Compound & Case & Functional & Remark & Result \\
\hline
a Si dangling bond (backed by three Si) near the interface of HfO2 on Si(001) & 0.6 Å into the Si from interface 1, the upper (001) face of Si against HfO2, total charge 0, reaction: Si-H + H′2 → Si-H′ + HH′ & r2SCAN+rVV10 & one path at one site in one model; an end point may not be fully relaxed; more than one step, with one saddle converged; the same calculation in HSE06 missed its lab check & forward reaction barrier 2.17 eV; activation energy for the reverse reaction, E_a,r 2.06 eV \\
Ge dangling-bond centre with two Ge and one Si neighbours near the interface of SiO2 and relaxed Si0.25Ge0.75(001) & 0.5 Å into the Si0.25Ge0.75 from interface 2, total charge 0, reaction: Ge-H + H′2 → Ge-H′ + HH′ & HSE06 & one path at one site in one model; this method missed its lab check & forward reaction barrier 2.96 eV; activation energy for the reverse reaction, E_a,r 2.27 eV; reaction energy 0.68 eV \\
regular Al-O bond near the interface of SiO2 on the polar faces of Al0.25Ga0.75N & 0.1 Å into the amorphous SiO2 from interface 1, the metal face, (0001), of Al0.25Ga0.75N against SiO2, total charge 0, reaction: Al-O + H2 → Al-H + H-O & HISS & one path at one site in one model; the reactants have a lower arrangement; not checked against measurements & forward reaction barrier 0.62 eV; reaction energy 0.45 eV \\
Ge DB with Ge_2O backbonding near the GeO2/Ge(001) interface & 0.9 Å into the Ge from interface 1, total charge 0, reaction: Ge-F + H2O → Ge-OH + HF & HSE06 & one path at one site in one model; more than one step, with one saddle converged; not checked against measurements & forward reaction barrier 0.83 eV; activation energy for the reverse reaction, E_a,r 0.74 eV \\
an As dangling bond (backed by two Ga and one In) near the interface of Al2O3 on In0.5Ga0.5As(110) & 1.1 Å into the In0.5Ga0.5As from interface 2, the lower (110) face of In0.5Ga0.5As against Al2O3, total charge 0, reaction: As-H → bare As + H in a nearby bond & HISS & one path at one site in one model; the bonds that change differ from those named; not checked against measurements & forward reaction barrier 1.04 eV \\
Si dangling bond back-bonded to three O atoms near the Si(001)/SiO2 interface, model 3 & 3.6 Å into the amorphous SiO2 from interface 2, total charge 0, reaction: Si-H + NH3 → Si-NH2 + H2 & HSE06 & one path at one site in one model; an end point may not be fully relaxed; the reactants have a lower arrangement; not checked against measurements & forward reaction barrier 1.41 eV \\
O vacancy close to the SiO2/GaN interface for the two polar orientations of GaN & 3.0 Å into the amorphous SiO2 from interface 1, the Ga face, (0001), of GaN against SiO2, total charge 0, reaction: among the atoms of Si-Si + HF, a step that breaks Ga-F, Si-Si and O-H and forms Ga-H, Si-F and Si-F & HISS & one path at one site in one model; a more direct path may be much lower; more than one step, with one saddle converged; not checked against measurements & forward reaction barrier 1.55 eV; activation energy for the reverse reaction, E_a,r 2.79 eV \\
unsaturated bond on a Si atom bonded to three other Si atoms, close to the interface of HfSiO4 on Si(001) & 0.5 Å into the Si from interface 2, the lower (001) face of Si against HfSiO4, total charge 0, reaction: Si• + HF → Si-F + H & r2SCAN & one path at one site in one model; the released atom ends up bonded, not free; not checked against measurements & forward reaction barrier 1.41 eV; activation energy for the reverse reaction, E_a,r 1.70 eV; reaction energy -0.28 eV \\
an O vacancy near the interface of SiO2 on Si0.75Ge0.25(001) strained to Si & 5.7 Å into the amorphous SiO2 from interface 1, total charge 0, reaction: Si-Si + NH3 → Si-NH2 + H-Si & r2SCAN+rVV10 & one path at one site in one model; an end point may not be fully relaxed; may include a change elsewhere in the stack; not checked against measurements & forward reaction barrier 1.20 eV; activation energy for the reverse reaction, E_a,r 2.21 eV; reaction energy -1.01 eV \\
a regular Al-Sn bond near the interface of amorphous Al2O3 on SnO(001) & 0.7 Å into the SnO from interface 1, total charge 0, reaction: Al-Sn + HF → Al-F + H-Sn & RPBE & one path at one site in one model; may include a change elsewhere in the stack; more than one step, with one saddle converged; not checked against measurements & forward reaction barrier 2.20 eV \\
an O vacancy near the interface of amorphous Al2O3 on amorphous SiO2 & 0.9 Å into the amorphous SiO2 from interface 1, total charge +1, reaction: Si-H-Si → Si-Si + H on a nearby anion & r2SCAN & one path at one site in one model; not checked against measurements & forward reaction barrier 1.24 eV; activation energy for the reverse reaction, E_a,r 1.04 eV; reaction energy 0.20 eV \\
V_O defect in the interface region of a-La2O3 on a-SiO2 & 6.1 Å into the amorphous La2O3 from interface 1, total charge +2, reaction: H in the O vacancy + H on a nearby anion → the vacancy + H2 & r2SCAN & one path at one site in one model; not checked against measurements & forward reaction barrier 1.09 eV \\
an N dangling bond (backed by two Si) near the interface of Si3N4 on Si(001) & 3.0 Å into the amorphous Si3N4 from interface 1, total charge 0, reaction: N-H → bare N + H on a nearby anion & RPBE & one path at one site in one model; not checked against measurements & forward reaction barrier 1.85 eV; activation energy for the reverse reaction, E_a,r 1.03 eV; reaction energy 0.82 eV \\
O-vacancy center near the dielectric/semiconductor interface of HfO2/SiO2/s-Si0.75Ge0.25(001) (strained to Si) & 0.7 Å into the amorphous SiO2 from interface 1, the upper (001) face of Si0.75Ge0.25 against SiO2, total charge 0, reaction: Si-Si + H2O → Si-OH + H-Si & r2SCAN+rVV10 & one path at one site in one model; not checked against measurements & forward reaction barrier 0.68 eV; activation energy for the reverse reaction, E_a,r 2.14 eV; reaction energy -1.46 eV \\
missing nitrogen atom near the interface of Al0.25Ga0.75N coherently grown on GaN(0001) & 1.6 Å into the GaN from interface 1, the Ga face, (0001), of GaN against Al0.25Ga0.75N, total charge +1, reaction: the N vacancy + H2 → 2 H on its cations & HSE06 & one path at one site in one model; not checked against measurements & forward reaction barrier 0.17 eV; activation energy for the reverse reaction, E_a,r 1.97 eV; reaction energy -1.80 eV \\
Si DB with Si_2O backbonding near the Al2O3/Si(001) interface & 0.6 Å into the Si from interface 1, the upper (001) face of Si against Al2O3, total charge 0, reaction: among the atoms of Si-H + HCl, a step that breaks Si-H and O-H and forms Si-Cl, Al-O and H-H & HSE06 & one path at one site in one model; a more direct path may be much lower; not checked against measurements & forward reaction barrier 1.19 eV \\